Computed values

Formula, Case, Method, Remark, Result
α-cristobalite SiO2(101) with 4.9 single silanols per nm², "etch step (*O)Si(OH)3 + H2O(g) + H2O(g) → *OH + H2O(g) + Si(OH)4(g) (H2O breaking the last Si-O back bond, with a second H2O as the proton's relay; once the site has reacted with 2 H2O), 1.63 nm² cell", r2SCAN+rVV10, this method missed its lab check on barriers; a higher saddle may lie on the way; the saddle covers only a later part of the step; the saddle covers only part of the step, "barrier for the reverse step, starting from the adsorbed products 2.00 eV"
"H-covered Si(001)-(2×1) with rebonded SB step edges, apart from the reacting sites", "reaction GeH4(g) → GeH3* + H* (dissociative adsorption) at two neighbouring rebonded atoms at a step's foot (bare Si and bare Si), 4.73 nm² cell", HSE06-D3(BJ)//r2SCAN+rVV10, r2SCAN+rVV10 missed its lab check on barriers; other bonds change too; the product isn't quite the equation's, "E_a,rev 1.12 eV"